* Mg₃SnS₄ (space group P4/mmm): DFT (LDA) (remark: doubtful: it includes the strain energy of another functional's geometry) formation enthalpy -1.2 eV atom⁻¹
* In3GaAl2P6 (space group P-4m2): DFT (r2SCAN) formation enthalpy -0.5 eV atom⁻¹
* B3NP2 (space group Imm2): DFT (LDA) (remark: doubtful: it includes the strain energy of another functional's geometry) formation enthalpy -0.5 eV atom⁻¹
* CaFePtSi₂ (space group I4̄m2): optB86b-vdW formation enthalpy -0.7 eV atom⁻¹
* TiZrB₄ (space group P6/mmm): DFT (LDA) formation enthalpy -1.1 eV atom⁻¹
* NaLiIn₂Se₄ (space group I4̄): DFT (r2SCAN) formation enthalpy -1.0 eV atom⁻¹
* Ti₃Mo₂ (space group R3̄m): SevenNet-0 (machine-learned potential) formation enthalpy -0.3 eV atom⁻¹
* CaZn2O3 (space group P31m): DFT (LDA) (remark: doubtful: it includes the strain energy of another functional's geometry) formation enthalpy -2.2 eV atom⁻¹
* lanthanum orthotantalate (space group I4₁/amd): DFT (PBEsol) formation enthalpy -3.2 eV atom⁻¹
* V₄Pt (space group R3̄m): r2SCAN+SOC formation enthalpy -0.3 eV atom⁻¹
* In₂Al₂P₃As (space group R3m): MACE-MPA-0 (machine-learned potential) formation enthalpy -0.4 eV atom⁻¹
* V2CN (space group P3m1): DFT (PBEsol) formation enthalpy -0.9 eV atom⁻¹
* Cs₂RbBi₃Te₂SSe₃ (space group P1): r2SCAN+D3(BJ)-ATM (remark: doubtful: it includes the strain energy of another functional's geometry) formation enthalpy -0.8 eV atom⁻¹
* MgGa2 (space group P6/mmm): DFT (PBEsol) formation enthalpy -0.1 eV atom⁻¹; vs experimental value: MgGa2 (phase not stated): formation enthalpy -34.2 kJ/mol, or -0.11815 eV/atom (referred to solid Mg and solid Ga)
* Sr₂CdC₃N₆ (space group C2/m): DFT (LDA) formation enthalpy -0.8 eV atom⁻¹
* SrLaPd₆Au₄ (space group Immm): AM05 formation enthalpy -0.5 eV atom⁻¹
* BaLuTe₂ (space group R3̄m): MS2 (remark: doubtful: it includes the strain energy of another functional's geometry) formation enthalpy -1.5 eV atom⁻¹
* Cs₃OI (space group Pm3̄m): TM formation enthalpy -1.3 eV atom⁻¹
* MgCd₂SSe₂ (space group Immm): LAK (remark: doubtful: it includes the strain energy of another functional's geometry) formation enthalpy -0.9 eV atom⁻¹
* KTlPb₂Cl₆ (space group R3): LAK (remark: doubtful: it includes the strain energy of another functional's geometry) formation enthalpy -1.7 eV atom⁻¹
* YScIn₂N₄ (space group C2/m): r2SCAN+D3(BJ)-ATM formation enthalpy -1.0 eV atom⁻¹
* ZnAu₂Sn (space group Fm3̄m): WC formation enthalpy 0.0 eV atom⁻¹
* Sc₂VPO₈ (space group I4̄m2): DFT (r2SCAN) formation enthalpy -3.2 eV atom⁻¹
* NaAgCdSiS₂Se₂ (space group P1): PET-MAD-S 1.6 (machine-learned potential) formation enthalpy -0.7 eV atom⁻¹
* AlGa3GeAs2Se (space group Cm): DFT (LDA) (remark: doubtful: it includes the strain energy of another functional's geometry) formation enthalpy -0.3 eV atom⁻¹
* rucklidgeite (PbBi₂Te₄): hybrid DFT (HSE06) (remark: doubtful: it includes the strain energy of another functional's geometry) formation enthalpy -0.3 eV atom⁻¹; vs experimental value: formation enthalpy -150 kJ/mol
* BaCuZnIn (space group R3m): TM (remark: doubtful: it includes the strain energy of another functional's geometry) formation enthalpy -0.1 eV atom⁻¹
* HgPbS (space group Pmn21): DFT (PBEsol) formation enthalpy -0.3 eV atom⁻¹
* ZrPbO₄ (space group I4̄m2): SevenNet-l3i5 (machine-learned potential) formation enthalpy -2.0 eV atom⁻¹
* Zr2Rh2AsP (space group P-4m2): RPA@r2SCAN formation enthalpy -1.1 eV atom⁻¹
* YVSe₄ (space group I4₁/amd): vdW-DF-cx (remark: doubtful: it includes the strain energy of another functional's geometry) formation enthalpy -1.0 eV atom⁻¹
* K₂ScSbS₄ (space group P2/m): DFT (r2SCAN) formation enthalpy -1.4 eV atom⁻¹